Calculated properties

Within LAK on r2SCAN geometries, a Zn atom (neighbours O at 1.87, 2.01, 2.03 and 2.12 Å; nearest metal Zn at 2.83 Å; 2.14 Å from the defect) at an O vacancy (charge +2; the missing O was bonded to 2 In and 1 Zn; nearest metals Zn at 2.1 Å, In at 2.4 Å, In at 2.4 Å, Zn at 3.0 Å and In at 3.3 Å) in a-In–Ga–Zn–O with cation ratio In:Ga:Zn = 5:1:6 (remark: such values missed their lab check; a learned potential made the glass; includes a lasting rearrangement of the glass) is found to have a ⁶⁷Zn quadrupolar coupling constant C_Q of 33.8 MHz and a quadrupolar asymmetry of 0.60.

A Zn atom (bonded to 5 O at 1.96 to 2.40 Å) in InGaZnO$_4$ (amorphous, quench rate = 3 K/ps) (sample 2, generated by quenching, no defect introduced) was studied in r²SCAN (remark: such values missed their lab check; a learned potential made the glass), where its ⁶⁷Zn quadrupolar coupling constant C_Q equals -27.1 MHz and its quadrupolar asymmetry equals 0.58.

Within HSE06 on r2SCAN geometries, a Zn atom (bonded to 4 O at 1.91 to 1.98 Å) in a-In–Ga–Zn–O with cation ratio In:Ga:Zn = 3:1:2 (sample 7, generated by quenching, no defect introduced) (remark: such values missed their lab check; a learned potential made the glass) is found to have a ⁶⁷Zn quadrupolar coupling constant C_Q of 14.4 MHz.

Within HSE06 on r2SCAN geometries, a Zn atom (with a share of the trapped electrons; neighbours O at 1.96 and 2.01 Å; nearest metal Zn at 2.45 Å; 1.54 Å from the defect) at an O vacancy holding one H (charge -1; as H on metal; the missing O was bonded to 1 Ga and 3 Zn; nearest metals Zn at 1.5 Å, Zn at 1.6 Å, Zn at 1.8 Å, Zn at 2.0 Å and Zn at 3.3 Å) in amorphous Ga-Zn-O with Ga:Zn = 1:2 (remark: such values missed their lab check; a learned potential made the glass; metals trap two of the electrons, and in HSE06 such forms are almost never as stable as charge +1) is found to have a ⁶⁷Zn quadrupolar coupling constant C_Q of 44.8 MHz and a quadrupolar asymmetry of 0.30.

Within HSE06 on r2SCAN geometries, a Zn atom (bonded to 4 O and 1 H; to 4 O without the defect; 1.74 Å from the defect) at interstitial H (charge -1; as H on metal; nearest metals Ga at 1.7 Å, Zn at 1.7 Å, Ga at 2.5 Å, Zn at 2.7 Å and Ga at 3.0 Å) in amorphous In-Ga-Zn oxide (In:Ga:Zn = 1:2:1) (remark: such values missed their lab check; a learned potential made the glass; usually not the lowest form at this charge; includes a lasting rearrangement of the glass; the sign means little, as η is near 1) is found to have a ⁶⁷Zn quadrupolar coupling constant C_Q of 11.3 MHz.

A Zn atom (bonded to 5 O; to 4 O without the defect; 3.34 Å from the defect) at an O vacancy (charge +2; the missing O was bonded to 2 In and 2 Zn; nearest metals In at 2.1 Å, Zn at 2.6 Å, Zn at 2.6 Å, In at 2.7 Å and Zn at 3.2 Å) in amorphous In-Zn-O with In:Zn = 1:3 was studied in LAK on r2SCAN geometries (remark: such values missed their lab check; a learned potential made the glass; includes a lasting rearrangement of the glass), where its ⁶⁷Zn quadrupolar coupling constant C_Q equals 31.1 MHz.

A Zn atom (bonded to 6 O at 2.00 to 2.49 Å) in a-In–Ga–Zn–O with cation ratio In:Ga:Zn = 2:1:2 (sample 3, generated by quenching, no defect introduced) was studied in r²SCAN (remark: such values missed their lab check; a learned potential made the glass), where its ⁶⁷Zn quadrupolar coupling constant C_Q equals 13.9 MHz and its quadrupolar asymmetry equals 0.85.

A Zn atom (neighbours O at 1.91, 2.03 and 2.13 Å; H at 1.63 Å; nearest metal Zn at 2.93 Å; 1.63 Å from the defect) at interstitial H (charge -1; as H on metal; nearest metals Zn at 1.6 Å, Zn at 2.0 Å, Zn at 2.5 Å, Zn at 2.7 Å and Zn at 3.1 Å) in a-In–Ga–Zn–O with cation ratio In:Ga:Zn = 1:1:4 was studied in HSE06 on r2SCAN geometries (remark: such values missed their lab check; a learned potential made the glass; usually not the lowest form at this charge), where its ⁶⁷Zn quadrupolar coupling constant C_Q equals -27.7 MHz and its quadrupolar asymmetry equals 0.28.

A Zn atom (bonded to 4 O at 1.86 to 2.06 Å) in amorphous Ga-Zn-O with Ga:Zn = 1:5 (sample 2, generated by quenching, no defect introduced) was studied in LAK on r2SCAN geometries (remark: such values missed their lab check; a learned potential made the glass), where its ⁶⁷Zn quadrupolar coupling constant C_Q equals 27.3 MHz.

A Zn atom (bonded to 4 O; 3.83 Å from the defect) at interstitial H (charge +1; as a hydroxyl; nearest metals In at 2.7 Å, In at 2.8 Å, In at 2.9 Å, In at 3.0 Å and In at 3.1 Å) in amorphous In-Ga-Zn oxide (In:Ga:Zn = 4:1:1) was studied in r²SCAN (remark: such values missed their lab check; a learned potential made the glass; includes a lasting rearrangement of the glass), where its ⁶⁷Zn quadrupolar coupling constant C_Q equals 16.8 MHz and its quadrupolar asymmetry equals 0.71.

A Zn atom (bonded to 4 O at 1.90 to 2.06 Å) in a-In–Ga–Zn–O with cation ratio In:Ga:Zn = 5:1:3 (sample 3, generated by quenching, no defect introduced) was studied in HSE06 on r2SCAN geometries (remark: such values missed their lab check; a learned potential made the glass), where its ⁶⁷Zn quadrupolar coupling constant C_Q equals 27.9 MHz.

A Zn atom (bonded to 5 O at 2.01 to 2.16 Å) (the higher in coupling of 2 such) in a-In–Ga–Zn–O with cation ratio In:Ga:Zn = 1:3:6 (sample 4, generated by quenching, no defect introduced) was studied in LAK on r2SCAN geometries (remark: such values missed their lab check; a learned potential made the glass), where its ⁶⁷Zn quadrupolar coupling constant C_Q equals 17.2 MHz.